Computed values

Task: estimate the r2SCAN meta-GGA result for Mg$_{3}$HfPd$_{12}$ (space group P4/mmm, tetragonal).
Answer: perceptual lightness L* 81, CIELAB a* -2, b* (CIELAB color) -2 and CIELAB chroma 3

Q: What does r²SCAN+rVV10 give for C$_{26}$H$_{24}$Cl$_{6}$Ga$_{2}$P$_{2}$ (space group P$\bar{1}$, triclinic)?
A: The occupation n_4s per Ga atom is 0.9, the normalized first moment of the occupied Ga 4s projected density of states about the VBM is -7.59 eV, the occupation n_4p per Ga atom is 1.6, the occupation n_2p per C atom is 3.2, the occupation n_3p per P atom is 2.9 and the occupation n_1s per H atom is 0.7.

Q: What does r2SCAN meta-GGA give for TlAsTeO6 (space group P312)?
A: The nearest-neighbour As–O distance is 1.85 angstrom, the nearest-neighbour Te–O distance is 1.94 angstrom and the nearest-neighbour Tl–O distance is 2.86 angstrom.

Q: What does r2SCAN meta-GGA give for Nb$_{2}$Co$_{2}$Al (space group P4/mbm, tetragonal)?
A: The E$_{form}$ is -0.21 eV per atom.